Simulation summary

At the optB88-vdW level, silver replacing palladium (site 1 of 4) in Pt3Pd7 in P-1 (1 out of 21) (remark: doubtful: it includes the strain energy of another functional's geometry) shows an energy of substitution of 0.06 eV.
According to OFR2, gallium replacing aluminum (site 1 of 2) in Nb12MoAl3 in Pmmm (1 out of 6) (remark: doubtful: it includes the strain energy of another functional's geometry) has an energy of substitution of -0.06 eV.
At the optB88-vdW level, Y substituting for W in W in Im-3m (1 in 32) (remark: doubtful: it includes the strain energy of another functional's geometry) shows an energy of substitution of 1.88 eV.
At the HSE06 level, nickel replacing silver in Au3Ag2In3 in P63/mcm (1 out of 8) shows an energy of substitution of 0.57 eV.
At the MACE-MPA-0 (machine-learned potential) level, cobalt replacing vanadium in Nb4VC2N3 in P3m1 (1 out of 4) shows an energy of substitution of 2.04 eV.
At the r2SCAN level, As substituting for Si in CaCo2SiGe in I4mm (1 in 5) shows an energy of substitution of -0.18 eV.
According to r2SCAN, lithium replacing gold in LaAuCuGa2 in Cmme (1 out of 6) has an energy of substitution of 0.36 eV.
At the SCAN+rVV10 level, Nb substituting for Zr (8-fold site) in Mn5Si3-type Zr5Si3 in P63/mcm (1 in 20) (remark: doubtful: it includes the strain energy of another functional's geometry) shows an energy of substitution of 0.14 eV.